At the vdW-DF-cx level, PdPtSi2 (010) [P2_1/m] (thickness t = 7.1 Å) shows an average DOS within approximately ±0.2 eV of the Fermi level of 0.357 states/eV per atom.
At the GGA-PBE level, GeSi2 (001) [C2/c] (12.9 Å thick hydrogen-passivated film) shows an electron affinity of 3.76 eV.
According to PET-OMat-S (machine-learned potential), Al2Ga3InSb6 [P3m1] has an isotropic shear modulus μ (Hill approximation) of 24.44 GPa, a VRH Young's modulus of 61.50 GPa, a second-order elastic constant C11 of 76.21 GPa, a second-order elastic constant C12 of 28.69 GPa, a second-order elastic constant C13 of 20.05 GPa and a second-order elastic constant C33 of 91.40 GPa.
According to HSE06@PBE, rock-salt rubidium hydride (110) [Fm-3m] (thickness t = 10.5 Å) has an ionization potential of 3.86 eV.